Calculated properties

Crystal; Space group; Functional; γ_surf [J/m2]
Sb2Te2S(201) surface; No. 62; r2SCAN+rVV10; 0.27
KMgBO3(110) surface; No. 198; r2SCAN; 0.77